DFT results

Calculations on a neutral Ta vacancy in Ta2NbC3 [Immm] (30-atom cell) with PBE yield a DOS within ~0.4 eV of E_F of 0.272 states/eV per atom.

Calculations on a vanadium-for-Mo substitution (site 1 of 3) in Mo5B6 [Cmmm] (10% V-doped) with PBE yield a DOS within ~0.4 eV of E_F of 0.411 states/eV per atom.

With PBE, we obtain for Cl substituting for C (site 3 of 3) in Hf6C5 [C2/m] (20% Cl) a DOS within ~0.4 eV of E_F of 0.316 states/eV per atom.

With r²SCAN, we obtain for a neutral Va_Zr center in Zr2Hf2CN3 [R-3m] (cell size N_atoms = 32) a DOS within ~0.4 eV of E_F of 0.230 states/eV per atom.

Calculations on a neutral Sb_Cr center in CuAl2-type CrSb2 [I4/mcm] (cell size N_atoms = 24) with AM05 yield a DOS within ~0.4 eV of E_F of 0.667 states/eV per atom, a degree of spin polarisation around E_F of 16.02 %, a total spin magnetic moment of the cell of 12.33 μB and a max. atomic spin moment m_s of 2.362 μB.

With PW91, we obtain for Al3PtPd3Ge [R3] a DOS within ~0.4 eV of E_F of 0.222 states/eV per atom.

With GFN1-xTB (tight binding), we obtain for a neutral Ge_i center in Si6C5Ge [Pmm2] (cell size N_atoms = 48) a DOS within ~0.4 eV of E_F of 0.081 states/eV per atom.

Calculations on Pt3SSe5 [R3] with PBE yield a DOS within ~0.4 eV of E_F of 0.183 states/eV per atom.

With PBE, we obtain for an ultrathin sheet of NbTaSe2Te2 a DOS within ~0.4 eV of E_F of 0.707 states/eV per atom.

With r²SCAN, we obtain for a Ba_La center in Ir3LaB2 [P6/mmm] (16.7% Ba-doped) a DOS within ~0.4 eV of E_F of 0.305 states/eV per atom.

With LDA, we obtain for Au [Fm-3m] a DOS within ~0.4 eV of E_F of 0.280 states/eV per atom.

Calculations on Ga5AlZnAgHf4 [P-1] with PBEsol yield a DOS within ~0.4 eV of E_F of 0.505 states/eV per atom and a mixing enthalpy with respect to C2/m Hf4AgZnAl6 and C2/m Hf4AgZnGa6 of -1.571 meV atom⁻¹.